Simulation summary

The (112̄0) surface of LiBaP in P6̄m2 (8.7 Å slab) was studied in r2SCAN meta-GGA, where its average nearest-neighbour interatomic distance equals 2.641 angstrom, its film thickness t from the outermost nuclear positions equals 6.811 angstrom and its shortest interatomic distance equals 2.344 angstrom.
Within SevenNet-l3i5 (machine-learned potential), the (101) surface of CrNi₅ in P4/mmm (9.5 Å slab) is found to have a surface energy σ of 2.4 J/m².
IrGaGe₂ in Cmcm was studied in HSE06 hybrid DFT (remark: doubtful: it includes the strain energy of another functional's geometry), where its E_form equals -0.3 eV/atom.
Within HSE06 hybrid DFT, gold at the nickel position in Ta₃Ni in Pm3̄n (1 out of 8) is found to have a density of states within about 0.4 eV of the Fermi energy of 0.823 states/eV per atom.